Simulation summary

monoclinic In₄Cu₄Pb₃Mg₃ (Cm) (Cm order with 88% unlike pairs) was studied in PBEsol, where its volume equals 20.6 Å³ per atom.

tetragonal NbTiSc₂Ge₂ (P4̄m2) (-1.5% biaxial strain in the (001) plane) was studied in r2SCAN, where its strain normal to the (001) plane equals 0.882 %.

tetragonal InCo₆Ni (P4/mmm) (on the lattice of NiCo6Al) was studied in PBEsol, where its mean distance to the nearest neighbour equals 2.400 Å and its mean distance from the In site to its 12 nearest neighbours equals 2.534 Å.

tetragonal AlCd₄Ca₅ (P4/mmm) was studied in HSE06 (remark: doubtful), where its density of states within about 0.2 eV of the Fermi level equals 0.502 states/eV per atom.

Within r2SCAN, tetragonal Pb₂SnSi₁₃ (P4̄2m) (+2.4% biaxial strain in the (001) plane) is found to have a volume of 23.6 Å³ per atom.

rhombohedral Pb₃MgS₂Se₂ (R3m) was studied in PET-MAD-S 1.6 (machine-learned potential), where its bulk modulus equals 56 GPa.

Within mTASK, orthorhombic MgCa₂Te₃ (Immm) (remark: doubtful) is found to have an electron effective mass of 0.35 electron masses.

orthorhombic NiCoHfSi₂ (Cccm) (-1.2% biaxial strain in the (001) plane) was studied in MACE-MPA-0 (machine-learned potential), where its volume equals 13.4 Å³ per atom.

Within SevenNet-l3i5 (machine-learned potential), tetragonal Pd₄W (I4/m) is found to have an elastic constant C44 of 72.31 GPa, a Poisson's ratio (Hill average) of 0.374, a longitudinal speed of sound in a polycrystal of 4.532 km/s, a transverse speed of sound in a polycrystal of 2.030 km/s and an elastic Debye temperature of 275.3 K.

rhombohedral MgHg₃CdTe₅ (R3m) (at 1.5 GPa) was studied in MACE-MPA-0 (machine-learned potential), where its volume equals 35.1 Å³ per atom.

Within optPBE-vdW, orthorhombic Ni₂La₃Ge₂ (Immm) is found to have a density of states within about 0.2 eV of the Fermi level of 0.887 states/eV per atom.

trigonal GaInP₂ (P3m1) (+1.5% biaxial strain in the (0001) plane, other dimensions held) was studied in r2SCAN, where its mean distance to the nearest neighbour equals 2.433 Å, its shortest distance from In to its first shell of neighbours equals 2.524 Å and its longest distance from In to its first shell of neighbours equals 2.572 Å.